Computed values

| Crystal | Symmetry | Case | Functional | Remark | Result |
|---|---|---|---|---|---|
| As-doped ferromagnetic Ni(100) (one Ni site substituted, 1.7 Å below the surface) | - | - | r2SCAN+rVV10 on rescaled rev-vdW-DF2 geometries | the same calculation in rev-vdW-DF2 missed its lab check on pure metals | formation energy of substitutional As on the Ni site relative to AsH₃(g) − 3/2 H₂(g) and ferromagnetic Ni(s) -0.90 eV; segregation energy relative to the equivalent site 5.2 Å below the surface (negative if this site is favored) 0.19 eV |
| a shorted capacitor of polar (Pca21) Hf0.5Zr0.5O2 (001) between Ti-ended TiN(111) electrodes | - | 8 cation planes thick, ordered alloy, rock-salt TiN strained to fit the film, single domain, polarization counted from cubic fluorite, with Si in place of all the outermost cations at its top interface, polarized away from the top interface, planes counted from the interface that the polarization points away from | r2SCAN+rVV10 | not checked against measurements; an interface reacted; the film became distorted at an interface | average cation Bader charge in cation layer 1 2.36 e; average cation Bader charge in cation layer 2 2.68 e; average cation Bader charge in cation layer 3 2.67 e; average cation Bader charge in cation layer 4 2.67 e; average cation Bader charge in cation layer 5 2.67 e; average cation Bader charge in cation layer 6 2.64 e |
| V_O near the orthorhombic HfO₂(100)/amorphous Al₂O₃ interface | - | 2.8 Å into the orthorhombic HfO2 from interface 2, at a site bonded to 4 Hf, Fermi level at the VBM of orthorhombic HfO2, against O2 molecules | r²SCAN | one site in one model; not checked against measurements | formation energy of the +1 charge state 3.48 eV; formation energy of the 0 charge state 6.44 eV; formation energy of the -1 charge state 10.92 eV; formation energy of the -2 charge state 15.71 eV |
| the transition state of the gas-phase ligand exchange ReF6 + SiH2Cl2 → ReHF5 + SiHCl2F | - | doublet path | ωB97X-D3(BJ) | - | forming Si–F bond length 2.21 Å; Mayer bond index for the forming Si-F bond 0.24 |
| adsorbate-free GaSb(110) | - | etch step CH3F(g) → CH3 (on 1 Sb) + F (on 1 Ga) (CH3F breaking its C-F bond), simulation box with 1.58 nm² in-plane area | r2SCAN+rVV10 | - | difference in outward supercell dipole between the transition state and the starting surface (TS minus surface) 0.07 e Å; Δμ⊥ per cell (initial surface → adsorbed products, outward positive) -0.07 e Å |
| zinc-blende gallium monoarsenide | F4̄3m, cubic | (As_Ga–Sn_Ga) defect complex, charge 0, spin 1/2, about Cs symmetry, nucleus: As with 3 As at 2.51 Å, part of the defect and with the most spin | HSE06 | the isotropic part lacks core polarization; in a test radical the isotropic part was over 25% off the all-electron value | isotropic part of the ⁷⁵As hyperfine interaction 1149 MHz; b(⁷⁵As) (anisotropic hf term, A∥ = a + 2b) 130 MHz |
| tantalum disilicide | P6₂22, hexagonal | interstitial vanadium diffusion | r²SCAN | not checked against measurements | 3D migration barrier 1.48 eV; highest saddle-point energy along the V diffusion path relative to bulk V 5.16 eV |
| monoclinic HfO2 | P21/c | Ta on Hf's site next to Zr on Hf's site, charge 0, spin 1/2, about C1 symmetry, nucleus: Zr with 7 O at 2.04 to 2.28 Å, part of the defect, 3.4 Å from the atom with the most spin | r2SCAN on HSE06 geometries | hardly checked against measurements for such a metal; the isotropic part is numerically unsure by about 3 MHz; the isotropic part lacks core polarization; in a test radical the isotropic part was over 25% off the all-electron value | ⁹¹Zr isotropic hyperfine coupling constant 6.57 MHz |
| layer of N atoms adsorbed on the (100) surface of NiAl terminated by Al | - | 10.6 at./nm² of N | r2SCAN+rVV10 on rescaled rev-vdW-DF2 geometries | the same calculation in rev-vdW-DF2 missed its lab check on pure metals; the clean slab may be magnetic | average adsorption energy per N atom relative to NH₃(g) − 3/2 H₂(g), negative if exothermic -0.62 eV |
| α-quartz silicon(IV) oxide | P3₂21, trigonal | (Ge_Si–Sn_Si) defect complex, charge -1, spin 1/2, about C1 symmetry, nucleus: Ge with 4 O at 1.71 to 1.75 Å, part of the defect, 3.0 Å from the atom with the most spin | HSE06 | a lower, rearranged state exists | e²qQ/h of ⁷³Ge 39.5 MHz; η_EFG 0.42; Voronoi spin population of the atom 0.015 electrons; Ns↑ − Ns↓ in the atom's PAW sphere -0.001 electrons; p-orbital spin population in the atom's PAW sphere -0.006 electrons |
| GaSb:Se (F-43m, N_Se = 2.7×10²⁰ cm⁻³, 1.56% of Sb sites) | - | periodic dopant array, charge state q = 0, cell fixed to the undoped r2SCAN+rVV10 lattice, no SOC | r²SCAN | not checked against measurements | number of delocalised electrons contributed per dopant 1 |
| F₂ adsorbed on hydroxylated wurtzite ZnO(101̄0), with 3.0 terminal OH, 3.0 bridging OH and 3.0 H₂O per nm² | - | intact molecule, surface coverage 0.75 nm^-2 | r2SCAN+rVV10 | not checked against measurements; at best metastable, as a reacted form is lower in r2SCAN+rVV10 | electronic adsorption energy ΔE_ads, exothermic negative -0.24 eV |